{"formula": "Ru-Ag compound Ru3Ag", "sg": "P4/mmm", "xc": "PW91", "remark": "doubtful: it includes the strain energy of another functional's geometry", "heat of formation [eV per atom]": 0.37}
{"formula": "TaSi2C2Sn", "sg": "P3m1", "xc": "r2SCAN", "heat of formation [eV per atom]": 0.19}